Computed values

HSE predicts that the (1 0 0) face of AgW₅ in Cmmm (9.1 Å film) (remark: doubtful: it includes the strain energy of another functional's geometry) has a specific surface energy of 2.90 J m-2. PET-OMat-S (machine-learned potential) gives the (0 0 1) face of SnZr₂La in Cmcm (8.8 Å film) a specific surface energy of 1.21 J m-2. HSE predicts that Sn_Al in Heusler AlNi₂V (1 in 8) has a density of states within about 0.4 eV of the Fermi energy of 0.487 states/eV per atom. GGA-PBEsol predicts that AuCaBa₂ in R3m has a density of states within about 0.4 eV of the Fermi energy of 1.084 states/eV per atom. GGA-PBEsol gives SnAlZn₂Ba in I4mm (remark: without LO-TO splitting) a highest Γ-point phonon frequency of 256 cm⁻¹. HSE gives NbPtGe in Pnma (remark: doubtful: it includes the strain energy of another functional's geometry) an E_f of -0.69 eV per atom. M05 predicts that Zn₂Hg₂S₃Se in Pm has a computed largest energy gap near the Fermi level of 2.559 eV and a computed ε(lowest unoccupied) − ε(highest occupied) of 2.559 eV. OFR2 predicts that Pd_Al[0] in AlPd₂Sr in P6₃/mmc (32-atom cell, from the pure elements) (remark: doubtful: it includes the strain energy of another functional's geometry) has a ΔE_f of 1.15 eV. GGA-PBEsol predicts that a neutral Se vacancy (next to 2 Sn and 1 Ti) in a sheet of TiSnS3Se (36-atom cell, from the pure elements) (remark: doubtful) has a ΔE_f of 1.00 eV. SevenNet-l3i5 (machine-learned potential) predicts that In5P2Sb3 in Immm has an E_f of 0.00 eV per atom. PET-OMAD-S (machine-learned potential) gives the (0 1 0) face of Cd₂CaCs₂S₄ in C2/m (8.4 Å film) a specific surface energy of 0.52 J m-2. r2SCAN+rVV10+SOC gives Al substituting for Sn in A15 Mo3Sn in Pm-3n (1 in 8) a density of states within about 0.4 eV of the Fermi energy of 0.539 states/eV per atom. HISS gives the (1 0 0) face of Sc₄CS₃ in I4/mmm (10.1 Å film) a computed band gap of 0.00 eV. r2SCAN+rVV10 gives the (112̄0) face of CoSrAsO₆ in P312 (7.3 Å film) a magnetic moment of 0.22 Bohr magnetons per atom. HSE gives the (112̄0) face of Mo₂V₃ in R3̄m (8.5 Å film) (remark: doubtful: it includes the strain energy of another functional's geometry) a specific surface energy of 2.97 J m-2. GGA-PBEsol predicts that the (112̄0) face of Ni₂PdPt in R3m (8.0 Å film) has a specific surface energy of 2.19 J m-2. r2SCAN-L gives F substituting for Cl in RbRuCl6 in R-3m (1 in 24) a computed largest energy gap near the Fermi level of 0.707 eV and a computed ε(lowest unoccupied) − ε(highest occupied) of 0.707 eV. HSE predicts that P_Se in B4 MgSe (1 in 24) has a computed largest energy gap near the Fermi level of 1.997 eV, a computed ε(lowest unoccupied) − ε(highest occupied) of 1.425 eV, a total spin moment m_s of the cell of 1 Bohr magnetons and a largest atomic spin magnetic moment of 0.306 Bohr magnetons. In experiments on undoped MgSe (zinc blende, F-43m), the band gap is 4.05 eV (300 K). rev-vdW-DF2 predicts that a neutral Ir-on-Ge antisite (5-fold site) in Ir5Ge7 in I4mm (36-atom cell, Ge-rich) (remark: doubtful: it includes the strain energy of another functional's geometry) has a ΔE_f of 3.48 eV. HSE predicts that the (112̄0) face of TiSrO₃ in R3̄ (8.0 Å film) has a ⟨d_NN⟩ of 1.950 Å, a slab thickness d between the centres of the outermost atoms of 7.537 Å and a minimum distance between any two atoms of 1.756 Å. r²SCAN predicts that Au_Hg in TlHg₂LiS₄ in I4̄2m (1 in 8) has a cell length a of 5.787 Å, a unit-cell edge length c of 11.77 Å, a mean dopant-site bond length (CN = 4) of 2.466 Å and a relative change in volume per atom of -1.042 %. HISS gives the (100) surface of La4Cu2O in I4/mmm (4.9 Å film) an E_vac − E_F of 2.53 eV. vdW-DF3-opt2 predicts that Pt₃NiNb₈ in I4mm has a density of states within about 0.4 eV of the Fermi energy of 0.855 states/eV per atom and a mixing enthalpy with respect to P4/nmm Nb₂Pt and P4/nmm Nb₂Ni of -0.142 meV atom⁻¹. TM predicts that BiCaO₂I in Cmcm (remark: doubtful) has a hole conductivity effective mass (directional harmonic mean) of 0.822 mₑ.